Simulation summary

DD-PBE0 on HSE06 geometries gives a tantalum interstitial in cubic GaAs (charge +2, spin 3/2, about Td symmetry, nucleus: As with 4 Ga at 2.37 to 2.47 Å, 5.05 Å from the atom with the most spin, mean of 4 alike) a quadrupole coupling eQVzz/h of ⁷⁵As of 59.1 MHz and a net spin on the atom (in its Voronoi cell) of 0.005 electrons.